First-principles data

Q: What does MACE-MPA-0 (machine-learned potential) give for Ba3Zr2PbO9 in P-3m1?
A: The G_VRH is 71.85 GPa, the Young's modulus E in the Hill approximation is 182.5 GPa, the elastic tensor component C11 is 225.9 GPa, the elastic tensor component C12 is 83.29 GPa, the elastic tensor component C13 is 87.96 GPa and the elastic tensor component C33 is 221.3 GPa.

Task: estimate the MACE-MPA-0 (machine-learned potential) result for Ta4TiVN6 in P-6.
Answer: G_VRH 92.95 GPa, Young's modulus E in the Hill approximation 251.1 GPa, elastic tensor component C11 398.0 GPa, elastic tensor component C12 258.7 GPa, elastic tensor component C13 182.1 GPa and elastic tensor component C33 482.1 GPa

Task: estimate the PET-OMat-S (machine-learned potential) result for ordered Cd0.5Mg0.5Se0.25Te0.75 in Pmm2.
Answer: G_VRH 13.41 GPa, Young's modulus E in the Hill approximation 35.87 GPa, isotropic Poisson ratio (VRH) 0.338, polycrystalline P-wave velocity 3.468 km/s, isotropic aggregate V_S 1.716 km/s and Θ_D (elastic) 177.9 K

Q: What does PET-OMAD-S (machine-learned potential) give for Pb3Sn3S2Se4 in P-3m1?
A: The G_VRH is 23.23 GPa, the Young's modulus E in the Hill approximation is 60.73 GPa, the elastic tensor component C11 is 83.67 GPa, the elastic tensor component C12 is 29.17 GPa, the elastic tensor component C13 is 45.01 GPa and the elastic tensor component C33 is 66.25 GPa.

Q: What does DFT (PBEsol) give for CaLa2TiO6 in R3?
A: The G_VRH is 55.41 GPa, the Young's modulus E in the Hill approximation is 142.6 GPa, the elastic tensor component C11 is 248.5 GPa, the elastic tensor component C12 is 117.2 GPa and the elastic tensor component C13 is 75.05 GPa.

Q: What does SevenNet-l3i5 (machine-learned potential) give for Ni2InAuSn2 in P-4m2?
A: The G_VRH is 20.36 GPa, the Young's modulus E in the Hill approximation is 56.94 GPa, the elastic tensor component C11 is 118.2 GPa, the elastic tensor component C12 is 79.44 GPa, the elastic tensor component C13 is 77.67 GPa and the elastic tensor component C33 is 136.5 GPa.

Task: estimate the PET-OMAD-S (machine-learned potential) result for ordered Y2NBr1.5Cl1.5 in Cm.
Answer: G_VRH 11.80 GPa, Young's modulus E in the Hill approximation 28.79 GPa, highest phonon frequency at q = 0 for the cell used in the calculation 593.7 cm^-1, alloy formation enthalpy from the C2/m parent compounds Y2NCl3 and Y2NBr3 0.803 meV/atom, isotropic Poisson ratio (VRH) 0.220 and polycrystalline P-wave velocity 2.805 km/s

Task: estimate the DFT (PBEsol) result for ordered Y2Si0.5Ge0.5S in I-4m2.
Answer: G_VRH 52.40 GPa, Young's modulus E in the Hill approximation 129.7 GPa, elastic tensor component C11 202.7 GPa, elastic tensor component C12 24.05 GPa, elastic tensor component C13 22.08 GPa and elastic tensor component C33 200.4 GPa

Q: What does SevenNet-l3i5 (machine-learned potential) give for Na5H4F in C2/m?
A: The G_VRH is 17.72 GPa, the Young's modulus E in the Hill approximation is 42.87 GPa, the isotropic Poisson ratio (VRH) is 0.210, the polycrystalline P-wave velocity is 5.457 km/s, the isotropic aggregate V_S is 3.308 km/s and the Θ_D (elastic) is 450.0 K.

Task: estimate the MACE-MPA-0 (machine-learned potential) result for CaGa2Sb2O7 in R32.
Answer: G_VRH 17.19 GPa, Young's modulus E in the Hill approximation 46.69 GPa, elastic tensor component C11 100.8 GPa, elastic tensor component C12 74.26 GPa, elastic tensor component C13 18.03 GPa and elastic tensor component C33 87.56 GPa

Q: What does PET-OMat-S (machine-learned potential) give for In3AlN3Sb in Cm?
A: The G_VRH is 38.74 GPa, the Young's modulus E in the Hill approximation is 101.8 GPa, the isotropic Poisson ratio (VRH) is 0.314, the polycrystalline P-wave velocity is 4.842 km/s, the isotropic aggregate V_S is 2.522 km/s and the Θ_D (elastic) is 319.2 K.

Q: What does MACE-MPA-0 (machine-learned potential) give for Ti2Ni2GeSi in P4mm?
A: The G_VRH is 66.00 GPa, the Young's modulus E in the Hill approximation is 173.6 GPa, the elastic tensor component C11 is 206.5 GPa, the elastic tensor component C12 is 123.7 GPa, the elastic tensor component C13 is 133.3 GPa and the elastic tensor component C33 is 213.7 GPa.